DFT results

r2SCAN gives ZrSnB2O6 [R-3] a mean surface energy of the equilibrium shape of 0.26 J/m², a share of the equilibrium shape on its main form of face of 63 %, a flatness of the equilibrium shape of 4.43, an elongation of the equilibrium shape of 1, a sphericity of the equilibrium shape of 0.65 and a formation energy of a 5 nm particle of -2.581 eV per atom.
r2SCAN predicts that MoB2O6 [Pmn21] has a mean surface energy of the equilibrium shape of 0.34 J/m², a share of the equilibrium shape on its main form of face of 50 %, a flatness of the equilibrium shape of 1.85 and a formation energy of a 5 nm particle of -2.252 eV per atom.
r²SCAN+D4 predicts that Bi2TeS2 [Pnma] has a mean surface energy of the equilibrium shape of 0.33 J/m², a share of the equilibrium shape on its main form of face of 39 %, a flatness of the equilibrium shape of 1.52, an elongation of the equilibrium shape of 1.02, a sphericity of the equilibrium shape of 0.89 and a formation energy of a 5 nm particle of -0.267 eV per atom.
r2SCAN gives TlSr2MnMoReO12 [C2/c] a mean surface energy of the equilibrium shape of 0.22 J/m², a share of the equilibrium shape on its main form of face of 63 %, a flatness of the equilibrium shape of 3.42, an elongation of the equilibrium shape of 1.19 and a formation energy of a 5 nm particle of -2.138 eV per atom.
r2SCAN gives In2Ni12TaTe2 [I4mm] a mean surface energy of the equilibrium shape of 0.73 J/m², a share of the equilibrium shape on its main form of face of 71 %, a flatness of the equilibrium shape of 4.92, an elongation of the equilibrium shape of 1, a sphericity of the equilibrium shape of 0.63 and a formation energy of a 5 nm particle of -0.052 eV per atom.
r²SCAN+rVV10 predicts that lithium hexachlorozirconate [P4_2/mnm] (face: (0 0 1)) has a mean surface energy of the equilibrium shape of 0.21 J/m², a flatness of the equilibrium shape of 1, an elongation of the equilibrium shape of 1.25, a sphericity of the equilibrium shape of 0.91, a formation energy of a 5 nm particle of -2.117 eV per atom and a share of the equilibrium shape on {001} of 9 %.
r2SCAN gives NiGeP [P2_1/c] a mean surface energy of the equilibrium shape of 1.11 J/m², a share of the equilibrium shape on its main form of face of 24 %, a flatness of the equilibrium shape of 1.26, an elongation of the equilibrium shape of 1.1, a sphericity of the equilibrium shape of 0.91 and a formation energy of a 5 nm particle of -0.146 eV per atom.
r2SCAN predicts that Al5Sc3O12 [Ia-3d] (remark: with most of the surface rearranged) has a mean surface energy of the equilibrium shape of 1.80 J/m², a flatness of the equilibrium shape of 1, an elongation of the equilibrium shape of 1, a sphericity of the equilibrium shape of 0.95 and a formation energy of a 5 nm particle of -3.347 eV per atom.
r²SCAN+rVV10 gives Al11Cs3O18 [P-3m1] a mean surface energy of the equilibrium shape of 0.43 J/m², a share of the equilibrium shape on its main form of face of 78 %, a flatness of the equilibrium shape of 7.49, an elongation of the equilibrium shape of 1 and a sphericity of the equilibrium shape of 0.51.
r2SCAN predicts that TaHf2NaN4 [P6_3/mmc] (remark: with most of the surface rearranged) has a mean surface energy of the equilibrium shape of 1.59 J/m², a share of the equilibrium shape on its main form of face of 52 %, a flatness of the equilibrium shape of 1.66, an elongation of the equilibrium shape of 1, a sphericity of the equilibrium shape of 0.90 and a formation energy of a 5 nm particle of -1.397 eV per atom.
r2SCAN gives TiZr2O6 [P321] a mean surface energy of the equilibrium shape of 1.25 J/m², a share of the equilibrium shape on its main form of face of 70 %, a flatness of the equilibrium shape of 1.05, an elongation of the equilibrium shape of 1, a sphericity of the equilibrium shape of 0.94 and a formation energy of a 5 nm particle of -3.451 eV per atom.
r²SCAN+rVV10 gives Zr4TlTe5 [P-6m2] a mean surface energy of the equilibrium shape of 0.66 J/m², a share of the equilibrium shape on its main form of face of 54 %, a flatness of the equilibrium shape of 2.55, an elongation of the equilibrium shape of 1, a sphericity of the equilibrium shape of 0.79 and a formation energy of a 5 nm particle of -0.800 eV per atom.